DFT results

crystal, case, theory, remark, result
"Si(OEt)4 adsorbed on hydroxylated bixbyite Y2O3(111), with 3.1 bridging OH per nm²", "coverage 0.52 per nm², intact", r²SCAN+rVV10, -, closest bonding distance of adsorbate O to surface Y 2.38 angstrom; closest bonding distance of adsorbate Si to surface O 1.75 angstrom; largest change in d(Si–O) from the free to the adsorbed molecule 0.111 angstrom; largest change in d(C–O) from the free to the adsorbed molecule -0.022 angstrom
SiCl3* dissociation to SiCl2* + Cl* at the (211) surface of rhodium, -, r²SCAN+rVV10//rev-vdW-DF2, not checked against measurements; the slab's lower magnetic state isn't used, "reaction energy relative to isolated adsorbed species, without coadsorbate interactions -1.14 eV"